Crystal & Symmetry & System & Method & Remark & Result \\
\hline
ZnBa$_{2}$N$_{2}$ & I4/mmm & (100)-plane biaxial strain: -2% & GGA-PBEsol & - & E$_{strained}$ − E$_{unstrained}$ 7.070 meV atom⁻¹; mean in-plane stress σ$_{∥}$ (positive = tensile) -2.537 GPa \\
Zn$_{4}$Pd$_{2}$AuPt & Pmmm & - & PET-OMat-S (machine-learned potential) & without LO-TO splitting & highest optical phonon frequency at Γ 199 1/cm \\